With r²SCAN+rVV10, we obtain for cubic perovskite CsCdCl3 a cesium electric field gradient (Vzz) of 0.00 ×10²¹ V/m², a cadmium electric field gradient (Vzz) of 0.00 ×10²¹ V/m², a chlorine electric field gradient (Vzz) of 12.5 ×10²¹ V/m², a Cl quadrupolar asymmetry parameter ηQ of 0.00, a magnitude of e²qQ/h at the Cl site of 24.7 MHz and a highest zero-field quadrupole resonance frequency of the Cl nuclei of 12.3 MHz.